- O vacancy with added H near the Al2O3/In-terminated InAs(001) interface, 0.4 Å into the amorphous Al2O3 from interface 1, the upper cation-terminated (001) face of InAs against Al2O3: HISS (remark: one site in one model; includes a wider rearrangement of the stack; a lower structure may be missing; not checked against measurements) binding energy relative to an isolated H atom with the Fermi level at the conduction band minimum of InAs (positive = bound) 2.48 eV
- the reaction Si3H8* → SiH3SiH2* + SiH3* on Si-terminated tetragonal MoSi2(112) precovered with 6.5 Br per nm², 1.24 nm² cell: harmonic transition-state theory on RPBE//rev-vdW-DF2 (remark: the surface itself rearranges; the layer rearranges into a higher form than its reference, and a lower one may exist; the layer has a lower arrangement that the search missed; the barrier may be too high, as the path starts above the reactants' lowest state) log10 of the reverse reaction rate per site in s⁻¹ at unit coverages and 300 °C -1.9